- hexagonal CoMnSi: r2SCAN free-carrier plasma energy without interband screening 3.56 eV, minimum unscreened plasma energy over polarizations 1.42 eV, lowest plasmon energy 20.41 eV, localised surface plasmon Q factor (−ε1/ε2) for 633 nm light 0.12, solar absorptivity of the opaque material 42 %, VLT (10 nm film) 23 %
- Fe2Lu (P6_3/mmc, No. 194): r2SCAN free-carrier plasma energy without interband screening 2.89 eV, minimum unscreened plasma energy over polarizations 2.75 eV, lowest plasmon energy 15.95 eV, solar absorptivity of the opaque material 42 %, VLT (10 nm film) 21 %, spectral width of the hyperbolic regime 0.00 eV